Calculations on trigonal Al₃PAs₂ [P3m1, no. 156] (-1.2% biaxial strain parallel to (0001)) with PET-OMAD-S (machine-learned potential) yield a strain energy E_s of 3.173 meV per atom and an avg. in-plane stress (+ = tension) of -1.958 GPa.
Calculations on monoclinic Cs₂Ag₄Cl₄IBr [Pm, no. 6] (uniaxial [001] strain of -2.4%) with CHGNet 0.3.0 (machine-learned potential) yield a strain energy E_s of 0.186 meV per atom and a stress along the uniaxial loading direction (positive for tension) of -0.065 GPa.
Calculations on monoclinic In₃GaN₄ [Pm, no. 6] ((001) biaxial strain, ε_∥ = +2%, ε_⊥ = 0) with PET-OMAD-S (machine-learned potential) yield a strain energy E_s of 10.92 meV per atom and an avg. in-plane stress (+ = tension) of 5.819 GPa.
With PET-OMAD-S (machine-learned potential), we obtain for eta-AuSn4 [Ccce] (-2.25% biaxial strain in the (001) plane) a strain energy E_s of 6.953 meV per atom and an avg. in-plane stress (+ = tension) of -2.074 GPa.
Calculations on trigonal Zn₂SSe [P3m1, no. 156] (-2.4% biaxial strain parallel to (0001)) with DFT-PBEsol yield a strain energy E_s of 11.56 meV per atom and an avg. in-plane stress (+ = tension) of -3.614 GPa.
Calculations on Pb4SnSe5 [R-3m] (+0.5% biaxial strain in the (0001) plane) with GFN1-xTB (tight binding) yield a strain energy E_s of 0.343 meV per atom and an avg. in-plane stress (+ = tension) of 0.435 GPa.
With PET-OMat-S (machine-learned potential), we obtain for WTiO4 [Cmmm] (+1% biaxial strain in the (010) plane) (remark: doubtful: it relaxed to a cell whose proportions differ from the given one's by over 8%) a strain energy E_s of 3.455 meV per atom and an avg. in-plane stress (+ = tension) of 4.595 GPa.
With r2SCAN+D3(BJ), we obtain for paraelectric SbSI [Pnma, no. 62] (uniaxial [010] strain of -1.2%) a strain energy E_s of 0.769 meV per atom and a stress along the uniaxial loading direction (positive for tension) of -0.672 GPa.
Calculations on monoclinic Ti₃VO₈ [C2/m, no. 12] (shear strain of +1.8% between the [010] and [100] directions) with SevenNet-l3i5 (machine-learned potential) yield a strain energy E_s of 0.941 meV per atom and a τ_shear of 1.580 GPa.
With GFN1-xTB (tight binding), we obtain for BAs [P63/mmc] (-0.5% biaxial strain in the (0001) plane) a strain energy E_s of 1.519 meV per atom and an avg. in-plane stress (+ = tension) of -2.898 GPa.
Calculations on α-quartz SiO2 [P3121] (-2% biaxial strain in the (0001) plane) with BKS (force field) yield a strain energy E_s of 3.067 meV per atom and an avg. in-plane stress (+ = tension) of -1.999 GPa.
Calculations on monoclinic InCuO [P2/c, no. 13] (uniaxial [100] strain of +1.5%) with MACE-MPA-0 (machine-learned potential) (remark: doubtful: it relaxed to a cell whose proportions differ from the given one's by over 8%) yield a strain energy E_s of 0.273 meV per atom and a stress along the uniaxial loading direction (positive for tension) of 0.320 GPa.
With PET-OMat-S (machine-learned potential), we obtain for tetragonal TiTaCo₆ [P4/mmm, no. 123] (shear strain of +2.25% between the [110] and [001] directions) a strain energy E_s of 2.958 meV per atom and a τ_shear of 3.563 GPa.
With PET-OMAD-S (machine-learned potential), we obtain for ZrGe3Si2N8 [C2] (-3% biaxial strain in the (001) plane) a strain energy E_s of 22.75 meV per atom and an avg. in-plane stress (+ = tension) of -11.32 GPa.
With EAM (force field), we obtain for Mg2AuCu3 [R-3m] (+0.75% biaxial strain in the (0001) plane) a strain energy E_s of 0.704 meV per atom and an avg. in-plane stress (+ = tension) of 0.917 GPa.
With DFT (LDA), we obtain for monoclinic YGa₂AlN₄ [Pm, no. 6] (-1.6% biaxial strain parallel to (001)) a strain energy E_s of 5.537 meV per atom and an avg. in-plane stress (+ = tension) of -4.409 GPa.
With SevenNet-0 (machine-learned potential), we obtain for tetragonal W₃MoO₁₂ [P4/mmm, no. 123] (+1.2% biaxial strain parallel to (110)) a strain energy E_s of 4.946 meV per atom and an avg. in-plane stress (+ = tension) of 4.520 GPa.
Calculations on orthorhombic CuGaSeTe [I2₁2₁2₁, no. 24] (+3% biaxial strain parallel to (001)) with DFT (LDA) yield a strain energy E_s of 10.41 meV per atom and an avg. in-plane stress (+ = tension) of 2.309 GPa.
With DFT (LDA), we obtain for WMoS3Te [P3m1] (+2% biaxial strain in the (0001) plane) a strain energy E_s of 11.45 meV per atom and an avg. in-plane stress (+ = tension) of 5.038 GPa.
Calculations on trigonal TaNbCN [P3m1, no. 156] (+1.2% biaxial strain parallel to (0001)) with PET-OMAD-S (machine-learned potential) yield a strain energy E_s of 3.736 meV per atom and an avg. in-plane stress (+ = tension) of 3.612 GPa.
Calculations on orthorhombic GeSi₂O₆ [C222, no. 21] ((001) biaxial strain, ε_∥ = -1.5%, ε_⊥ = 0) with rigid-ion Morse (force field) yield a strain energy E_s of 5.703 meV per atom and an avg. in-plane stress (+ = tension) of -4.189 GPa.
Calculations on a sheet of SnPt2Se6 (+0.5% biaxial strain in its plane) with DFT-PBEsol yield a strain energy E_s of 0.514 meV per atom and a mean in-plane 2D stress (positive = tensile) of 0.438 N/m.
With DFT (LDA), we obtain for cubic AlAs (-1.5% biaxial strain parallel to (001)) a strain energy E_s of 3.554 meV per atom and an avg. in-plane stress (+ = tension) of -1.724 GPa.
With DFT-PBEsol, we obtain for Ba2YGaS5 [Cmc21] (-1% biaxial strain in the (010) plane) a strain energy E_s of 1.203 meV per atom and an avg. in-plane stress (+ = tension) of -0.747 GPa.
Calculations on tetragonal Ga₂AlSb₃ [I4̄m2, no. 119] (-2% biaxial strain parallel to (001)) with DFT-PBEsol yield a strain energy E_s of 6.418 meV per atom and an avg. in-plane stress (+ = tension) of -1.785 GPa.
Calculations on monoclinic Ni₄SiGe₃ [Pm, no. 6] (+1% biaxial strain parallel to (100)) with DFT-PBEsol (remark: doubtful) yield a strain energy E_s of 1.868 meV per atom.
With DFT (LDA), we obtain for nevskite (BiSe) [P-3m1] (-1.6% biaxial strain in the (0001) plane) a strain energy E_s of 3.919 meV per atom and an avg. in-plane stress (+ = tension) of -1.364 GPa.
With DFT-PBEsol, we obtain for orthorhombic W₂MoSi₆ [C222, no. 21] ((100) biaxial strain, ε_∥ = +2.4%, ε_⊥ = 0) a strain energy E_s of 26.11 meV per atom and an avg. in-plane stress (+ = tension) of 12.35 GPa.
Calculations on orthorhombic In₂Sb₂Se₃Te₃ [Imm2, no. 44] (uniaxial strain ∥ [001]: -3%, transverse dimensions constant) with DFT-PBEsol yield a strain energy E_s of 6.416 meV per atom and a stress along the uniaxial loading direction (positive for tension) of -2.603 GPa.
With DFT (LDA), we obtain for orthorhombic Ba₂ZrTiO₆ [Pmm2, no. 25] ((001) biaxial strain, ε_∥ = +3%, ε_⊥ = 0) a strain energy E_s of 28.58 meV per atom and an avg. in-plane stress (+ = tension) of 10.91 GPa.
Calculations on orthorhombic Li₄ZrS₃O [Cmc2₁, no. 36] (uniaxial [100] strain of +1.6%) with PET-MAD-S 1.6 (machine-learned potential) yield a strain energy E_s of 0.732 meV per atom and a stress along the uniaxial loading direction (positive for tension) of 0.856 GPa.
With GFN1-xTB (tight binding), we obtain for h-BN [P6₃/mmc, no. 194] ((0001) biaxial strain, ε_∥ = -3%, ε_⊥ = 0) a strain energy E_s of 61.32 meV per atom and an avg. in-plane stress (+ = tension) of -38.49 GPa.